Calculated properties

CCSD(T)//ωB97X-D3(BJ) gives the gas-phase ligand exchange HfH2(CH3O)2 + BH3 → HfH3(CH3O) + BH2OCH3 (remark: not checked against measurements) a ΔH_rxn at 298 K of 57.7 kJ/mol.